Calculations on beryllium diphosphide (space group #14) (carriers: electrons) with a model fitted to full electron-phonon transport (PBEsol, on bands fitted to HSE06's) yield a peak power factor with electrons of 42 μW/(cm K²).

Calculations on MgGa2SnN4 (space group #121) with a model fitted to full electron-phonon transport (PBEsol, on bands fitted to HSE06's) yield a peak power factor with electrons of 17 μW/(cm K²).